Calculated properties

Calculations on ZrV(BO3)2 (#148) with DFT (r2SCAN) yield a direction-averaged CLTE at 300 K (full QHA with r2SCAN) of 4.3 ppm/K, an absolute ratio of negative- to positive-Grüneisen mode contributions to thermal expansion at 300 K, calculated with r²SCAN of 11 % and a r2SCAN lattice thermal conductivity to linear CTE ratio κL/α at 300 K of 2.65 MW/m. With DFT (r2SCAN), we obtain for beta-yttrium disilicate a direction-averaged CLTE at 300 K (full QHA with r2SCAN) of 1.7 ppm/K and an absolute ratio of negative- to positive-Grüneisen mode contributions to thermal expansion at 300 K, calculated with r²SCAN of 46 %. When it is measured, the linear thermal expansion coefficient is 3.88 10⁻⁶/K (β, ceramic, 298 to 1373 K). Calculations on TaNiGe (#62) with DFT (r2SCAN) yield a direction-averaged CLTE at 300 K (full QHA with r2SCAN) of 8.8 ppm/K, an absolute ratio of negative- to positive-Grüneisen mode contributions to thermal expansion at 300 K, calculated with r²SCAN of 0.00 % and a mean linear CTE (300–1000 K) mismatch with 8 × 10⁻⁶/K (r2SCAN) of 1 ppm/K. With DFT (r2SCAN), we obtain for ordered Mg0.5Zn0.5Cu (#225) a direction-averaged CLTE at 300 K (full QHA with r2SCAN) of 24.7 ppm/K and an absolute ratio of negative- to positive-Grüneisen mode contributions to thermal expansion at 300 K, calculated with r²SCAN of 0.00 %. Calculations on Ni3Sb (#59) with DFT (r2SCAN) yield a direction-averaged CLTE at 300 K (full QHA with r2SCAN) of 16.2 ppm/K and an absolute ratio of negative- to positive-Grüneisen mode contributions to thermal expansion at 300 K, calculated with r²SCAN of 0.00 %. Calculations on Na5Nd4Ge4O16F (#82) with DFT (r2SCAN) yield a direction-averaged CLTE at 300 K (full QHA with r2SCAN) of 14.1 ppm/K, an absolute ratio of negative- to positive-Grüneisen mode contributions to thermal expansion at 300 K, calculated with r²SCAN of 0.00 % and an absolute deviation of the average CLTE at 300 K from 17 × 10⁻⁶/K, calculated with r²SCAN of 3.9 ppm/K. With DFT (r2SCAN), we obtain for BeGaBO4 (#146) a direction-averaged CLTE at 300 K (full QHA with r2SCAN) of 2.5 ppm/K and an absolute ratio of negative- to positive-Grüneisen mode contributions to thermal expansion at 300 K, calculated with r²SCAN of 12 %. With DFT (r2SCAN), we obtain for MgPt3O6 (#65) a direction-averaged CLTE at 300 K (full QHA with r2SCAN) of 6.0 ppm/K and an absolute ratio of negative- to positive-Grüneisen mode contributions to thermal expansion at 300 K, calculated with r²SCAN of 0.00 %. Calculations on AgSc2AsTe2 (#166) with r2SCAN+rVV10 yield a direction-averaged CLTE at 300 K (full QHA with r2SCAN) of 16.5 ppm/K, an absolute ratio of negative- to positive-Grüneisen mode contributions to thermal expansion at 300 K, calculated with r²SCAN of 0.00 % and an adiabatic temperature rise per unit pressure at 300 K from dispersion-corrected r2SCAN of 8 K/GPa. With DFT (r2SCAN), we obtain for LaSbSiO6 (#188) a direction-averaged CLTE at 300 K (full QHA with r2SCAN) of 4.2 ppm/K, an absolute ratio of negative- to positive-Grüneisen mode contributions to thermal expansion at 300 K, calculated with r²SCAN of 3 % and a r2SCAN lattice thermal conductivity to linear CTE ratio κL/α at 300 K of 3.06 MW/m. With DFT (r2SCAN), we obtain for NaSrMg (#156) a direction-averaged CLTE at 300 K (full QHA with r2SCAN) of 31.9 ppm/K, an absolute ratio of negative- to positive-Grüneisen mode contributions to thermal expansion at 300 K, calculated with r²SCAN of 0.00 % and an adiabatic temperature rise per unit pressure at 300 K from r2SCAN of 22.4 K/GPa. With DFT (r2SCAN), we obtain for AlB2 (aluminum diboride) (#191) a direction-averaged CLTE at 300 K (full QHA with r2SCAN) of 10.9 ppm/K, a lowest linear thermal expansion coefficient in any direction at 300 K (r2SCAN) of 6.2 ppm/K and a largest principal value of the r²SCAN thermal expansion tensor at 300 K of 18.6 ppm/K. With DFT (r2SCAN), we obtain for Tm3Au3Sb4 (#220) a direction-averaged CLTE at 300 K (full QHA with r2SCAN) of 15.0 ppm/K and an absolute ratio of negative- to positive-Grüneisen mode contributions to thermal expansion at 300 K, calculated with r²SCAN of 0.00 %. Calculations on HfTaCo4 (F-43m) with DFT (r2SCAN) yield a direction-averaged CLTE at 300 K (full QHA with r2SCAN) of 8.6 ppm/K, an absolute ratio of negative- to positive-Grüneisen mode contributions to thermal expansion at 300 K, calculated with r²SCAN of 0.00 % and a thermal mismatch stress per kelvin on silicon (r2SCAN thermal expansion) of 1.88 MPa/K. With r2SCAN+rVV10, we obtain for AgScTe2 (#164) a direction-averaged CLTE at 300 K (full QHA with r2SCAN) of 20.9 ppm/K, an absolute ratio of negative- to positive-Grüneisen mode contributions to thermal expansion at 300 K, calculated with r²SCAN of 0.00 % and an adiabatic temperature rise per unit pressure at 300 K from dispersion-corrected r2SCAN of 10.5 K/GPa. With DFT (r2SCAN), we obtain for RhTaO4 (#109) a direction-averaged CLTE at 300 K (full QHA with r2SCAN) of 3.3 ppm/K, an absolute ratio of negative- to positive-Grüneisen mode contributions to thermal expansion at 300 K, calculated with r²SCAN of 4 % and a r2SCAN lattice thermal conductivity to linear CTE ratio κL/α at 300 K of 4.71 MW/m.